We ran DFT (PBEsol) on hexagonal trilithium antimonide and found that its calculated band gap is 0.4 eV. When it is measured, the band gap is 1.0 eV (hexagonal, n-type).
We ran DFT (PBEsol) on rhombohedral ScAuS2 [R-3m] and found that its volume is 22 Å³ per atom.
We ran DFT (r2SCAN) on orthorhombic Mg2CdSc6Hg3 [Cmmm] (remark: without LO-TO splitting) and found that its highest zone-center phonon is 282 cm⁻¹.
When trigonal Sc2N [P-3m1] is calculated with rMS-RPBEl, the formation energy is -1.1 eV per atom.
We ran hybrid DFT (HSE06) on orthorhombic sodium tin tribromide [Cmc2_1] (biaxially strained by +1% in the (010) plane) and found that its calculated smallest direct gap is 3.179 eV.
When tetradymite (Bi2Te2S) (shear strain of +1.2% between the [11-20] and [0001] directions) is calculated with DFT (LDA), the energy relative to the unstrained cell is 0.395 meV/atom and the shear stress is 0.352 GPa.
When orthorhombic Ba4Li3AgSb4 [Imm2] is calculated with DFT (PBEsol), the calculated smallest direct gap is 0.760 eV.
We ran DFT (r2SCAN) on trigonal In2Ga2NSb3 [P3m1] and found that its volume is 27 Å³ per atom.
We ran DFT (r2SCAN) on CdMg5S5Se [P3m1] (remark: without LO-TO splitting) and found that its highest zone-center phonon is 402 cm⁻¹.
When tetragonal Cu4Zn3Al [I4/mmm] is calculated with DFT (r2SCAN), the density is 7.906 g/cm³, the mean distance to the nearest neighbour is 2.534 Å, the lattice constant a is 4.109 Å, the lattice constant c is 11.88 Å and the mean distance from the Cu site to its 12 nearest neighbours is 2.658 Å.
When NiPtAl2 [I-4m2] is calculated with MACE-MPA-0 (machine-learned potential), the elastic constant C44 is 48.59 GPa and the Poisson's ratio (Hill average) is 0.419.
When monoclinic ordered Cd0.5Zn0.5Se0.75Te0.25 [Pm] (shear strain of +6.75% between the [001] and [010] directions) is calculated with PET-OMAD-S (machine-learned potential) (remark: without LO-TO splitting), the highest zone-center phonon is 208 cm⁻¹.
We ran hybrid DFT (HSE06) on tetragonal ordered NbTiGe0.5Si0.5 [P4mm] and found that its formation energy is -0.6 eV per atom.
We ran DFT (PBEsol) on monoclinic Ga4Al2N4SbP [Cm] and found that its bulk modulus is 118 GPa.
We ran evGW@r²SCAN on Sr2PbO4-type dicadmium stannate and found that its calculated band gap is 2.0 eV.
When Li3ScBi2 [P-3m1] is calculated with PBEsol+SOC, the density of states within about 0.2 eV of the Fermi level is 0.223 states/eV per atom.